DFT results

Calculations on the reaction O-H* + Si3H8 → O-SiH(SiH3)2* + H2 on amorphous HfO₂ surface bearing 6.7 OH groups per nm² (cell footprint 1.19 nm², gas pressure set to 10 Pa) with transition-state theory on r2SCAN+rVV10 (remark: this method missed its lab check on sticking probabilities; one patch of a glass that a learned potential made) yield a log10 of the net rate per site in s⁻¹ at 150 °C, ignoring competing reactions of -4.7, a log10 of the net rate per site in s⁻¹ at 250 °C, ignoring competing reactions of -4.2, a log10 of the net rate per site in s⁻¹ at 350 °C, ignoring competing reactions of -3.8 and a log10 of the net rate per site in s⁻¹ at 450 °C, ignoring competing reactions of -3.5.
Calculations on the reaction HfCl4 → HfCl3* + Cl* at a full inhibitor layer of butanethiol (bound by BuSH → C4H9S* + ½ H2; 5.9 per nm²) on bare Cu(100) (1.01 nm² cell, gas at 10 Pa) with transition-state theory on r2SCAN+rVV10 (remark: not checked against measurements; an inhibitor lifts off the surface, over an unknown barrier; includes a rearrangement of the surface; the inhibitors move aside, over an unknown barrier; the product can fall back, so it assumes a further step that takes 1 s; with estimated vibrations) yield a log10 of the net rate per site in s⁻¹ at 150 °C, ignoring competing reactions of -24.5, a log10 of the net rate per site in s⁻¹ at 250 °C, ignoring competing reactions of -22.1 and a log10 of the net rate per site in s⁻¹ at 350 °C, ignoring competing reactions of -20.5.
With transition-state theory on r2SCAN+rVV10, we obtain for the reaction Si-H* + Mo(PhEt)2 → Si-Mo(PhEt)(PhEt·H)* (Mo(PhEt)2 = bis(ethylbenzene)molybdenum) on low-cristobalite SiO₂(101) carrying 4.9 Si-H moieties per nm² (cell footprint 1.63 nm², gas pressure set to 10 Pa) (remark: this method missed its lab check on sticking probabilities; a lower path may exist; the path runs on past a lower product; the product can fall back, so it assumes a further step that takes 1 s; the saddle may be that of another motion; with estimated vibrations) a log10 of the net rate per site in s⁻¹ at 150 °C, ignoring competing reactions of -23.0, a log10 of the net rate per site in s⁻¹ at 250 °C, ignoring competing reactions of -21.2, a log10 of the net rate per site in s⁻¹ at 350 °C, ignoring competing reactions of -19.9 and a log10 of the net rate per site in s⁻¹ at 450 °C, ignoring competing reactions of -19.0.
With transition-state theory on r2SCAN+rVV10, we obtain for the reaction [C4H9S]* + Ru(cymene)(chd) → [C4H9S]Ru(cymene)* + chd (Ru(cymene)(chd) = (1,3-cyclohexadiene)(p-cymene)ruthenium) at a full inhibitor layer of butanethiol (bound by BuSH → C4H9S* + ½ H2; 5.6 per nm²), less one molecule per cell, on clean TiN (100) facet (cell footprint 1.78 nm², gas pressure set to 10 Pa) (remark: not checked against measurements; from a constrained structure, not a true saddle; its electronic state is in doubt; the final products' energy is unknown; the reference layer relaxed to a lower form; with estimated vibrations) a log10 of the net rate per site in s⁻¹ at 150 °C, ignoring competing reactions of -44.8, a log10 of the net rate per site in s⁻¹ at 250 °C, ignoring competing reactions of -36.7 and a log10 of the net rate per site in s⁻¹ at 350 °C, ignoring competing reactions of -31.2.